First-principles data

## tungsten molybdenum nitride WMoN2 (space group Imm2), +2.4% equibiaxial strain in (001)
PET-OMat-S (machine-learned potential) results
mean atomic volume: 11 Å^3/atom

## Ge3Si (space group P-6m2), +1% [0001] uniaxial strain
PBE results
mean atomic volume: 23 Å^3/atom